a-InGaZnO4 model prepared by cooling at 270 K/ps, O atom (of those within 4 Å) whose 1s level changes most at interstitial H (charge -1)
functional: LAK ΔSCF on r2SCAN geometries
remark: not checked against measurements; a learned potential made the glass; some sites aren't minima in HSE06; some sites include a lasting rearrangement of the glass; most sites probably have a lower form
1σ scatter in ΔE_B(O 1s) over 32 sites: 0.41 eV

amorphous In-Zn oxide (In:Zn = 2:1), O atom (of those within 4 Å) whose 1s level changes most at an O vacancy holding one H (charge +1)
functional: HSE06 ΔSCF on r2SCAN geometries
remark: not checked against measurements; a learned potential made the glass; some sites include a lasting rearrangement of the glass
1σ scatter in ΔE_B(O 1s) over 6 sites: 0.32 eV

indium gallium oxide (amorphous, 1 In per 2 Ga), hydroxyl's O at interstitial H (charge +1)
functional: r2SCAN ΔSCF
remark: a learned potential made the glass; some sites include a lasting rearrangement of the glass
1σ scatter in ΔE_B(O 1s) over 8 sites: 0.33 eV

indium gallium oxide (amorphous, 1 In per 1 Ga), hydroxyl's O at interstitial H (charge -1; with two electrons trapped on metals)
functional: LAK ΔSCF on r2SCAN geometries
remark: a learned potential made the glass; some sites may ionize in a larger cell; some sites aren't minima in HSE06; most sites include a lasting rearrangement of the glass; most sites are probably less stable than at charge +1
1σ scatter in ΔE_B(O 1s) over 16 sites: 0.55 eV

indium gallium oxide (amorphous, 2 In per 1 Ga), O atom (of those within 4 Å) whose 1s level changes most at an O vacancy (charge +2)
functional: HSE06 ΔSCF on r2SCAN geometries
remark: not checked against measurements; a learned potential made the glass; some sites aren't minima in HSE06; some sites include a lasting rearrangement of the glass
1σ scatter in ΔE_B(O 1s) over 7 sites: 0.39 eV

gallium zinc oxide (amorphous, 1 Ga per 5 Zn), O atom (of those within 4 Å) whose 1s level changes most at interstitial H (charge -1)
functional: r2SCAN ΔSCF
remark: not checked against measurements; a learned potential made the glass; some sites include a lasting rearrangement of the glass; most sites probably have a lower form
1σ scatter in ΔE_B(O 1s) over 8 sites: 0.56 eV

amorphous phase of In-Ga-Zn-O with 2:1:1 cation stoichiometry, O atom (of those within 4 Å) whose 1s level changes most at an O vacancy holding one H (charge +1)
functional: r2SCAN ΔSCF
remark: not checked against measurements; a learned potential made the glass; some sites include a lasting rearrangement of the glass
1σ scatter in ΔE_B(O 1s) over 20 sites: 0.36 eV

indium zinc oxide (amorphous, 1 In per 1 Zn), O atom (of those within 4 Å) whose 1s level changes most at an O vacancy holding one H (charge +1)
functional: r2SCAN ΔSCF
remark: not checked against measurements; a learned potential made the glass; some sites include a lasting rearrangement of the glass
1σ scatter in ΔE_B(O 1s) over 12 sites: 0.26 eV

amorphous In2O3, hydroxyl's O at an O vacancy holding two H (charge +2)
functional: HSE06 ΔSCF on r2SCAN geometries
remark: a learned potential made the glass
1σ scatter in ΔE_B(O 1s) over 4 sites: 0.45 eV

amorphous phase of In-Ga-Zn-O with 3:1:1 cation stoichiometry, hydroxyl's O at an O vacancy holding two H (charge +2)
functional: LAK ΔSCF on r2SCAN geometries
remark: a learned potential made the glass
1σ scatter in ΔE_B(O 1s) over 4 sites: 0.65 eV

amorphous phase of In-Ga-Zn-O with 1:3:2 cation stoichiometry, O atom (of those within 4 Å) whose 1s level changes most at an O vacancy (charge +2)
functional: r2SCAN ΔSCF
remark: not checked against measurements; a learned potential made the glass; some sites include a lasting rearrangement of the glass
1σ scatter in ΔE_B(O 1s) over 19 sites: 0.47 eV

amorphous phase of In-Ga-Zn-O with 10:1:1 cation stoichiometry, O atom (of those within 4 Å) whose 1s level changes most at an O vacancy holding one H (charge -1; with two electrons trapped on metals)
functional: r2SCAN ΔSCF
remark: not checked against measurements; a learned potential made the glass; most sites may ionize in a larger cell; some sites include a lasting rearrangement of the glass; most sites are probably less stable than at charge +1
1σ scatter in ΔE_B(O 1s) over 9 sites: 0.36 eV

amorphous phase of In-Ga-Zn-O with 3:2:1 cation stoichiometry, O atom (of those within 4 Å) whose 1s level changes most at interstitial H (charge -1)
functional: LAK ΔSCF on r2SCAN geometries
remark: not checked against measurements; a learned potential made the glass; some sites aren't minima in HSE06; some sites include a lasting rearrangement of the glass; most sites probably have a lower form
1σ scatter in ΔE_B(O 1s) over 7 sites: 0.51 eV

amorphous phase of In-Ga-Zn-O with 5:1:6 cation stoichiometry, hydroxyl's O at an O vacancy holding two H (charge +2)
functional: r2SCAN ΔSCF
remark: a learned potential made the glass; some sites include a lasting rearrangement of the glass
1σ scatter in ΔE_B(O 1s) over 4 sites: 0.34 eV

indium zinc oxide (amorphous, 1 In per 2 Zn), O atom (of those within 4 Å) whose 1s level changes most at an O vacancy holding one H (charge -1; with two electrons trapped on metals)
functional: LAK ΔSCF on r2SCAN geometries
remark: not checked against measurements; a learned potential made the glass; most sites may ionize in a larger cell; most sites are probably less stable than at charge +1
1σ scatter in ΔE_B(O 1s) over 4 sites: 0.64 eV

amorphous In-Ga-Zn oxide (In:Ga:Zn = 2:1:2), hydroxyl's O at interstitial H (charge -1; with two electrons trapped on metals)
functional: r2SCAN ΔSCF
remark: a learned potential made the glass; most sites may ionize in a larger cell; some sites aren't minima in HSE06; most sites include a lasting rearrangement of the glass; most sites are probably less stable than at charge +1
1σ scatter in ΔE_B(O 1s) over 16 sites: 0.47 eV